- monoclinic hafnium dioxide [P2₁/c], Pb substitutional on Hf (Pb_Hf), overall spin moment 0 μB when the defect charge is 0, 1 μB when it is -1: HSE06 + one-dimensional multiphonon theory (remark: one charge is never the lowest (negative U); from an extrapolated curve; such values missed their lab check badly, and real capture can be far faster) direct multiphonon capture cross-section at 300 K (electron capture at charge 0) 1.9e-17 cm², direct multiphonon capture cross-section at 150 K (electron capture at charge 0) 1.2e-17 cm², direct multiphonon capture cross-section at 450 K (electron capture at charge 0) 4.3e-17 cm², direct multiphonon capture coefficient at 300 K (electron capture at charge 0) 1.8e-10 cm³/s, activation energy of the capture cross-section near 300 K (electron capture at charge 0) 0.04 eV